## ferrous titanate (P-1, no. 2)
r²SCAN+U results
largest atomic moment: 3.42 μB
magnetisation: 0.00 T
lead of parallel spins over the best other order: -3 meV per magnetic atom
experimental value: FeTiO3 (R-3): ordered moment = 4 μB (for Fe, approximate, neutron diffraction)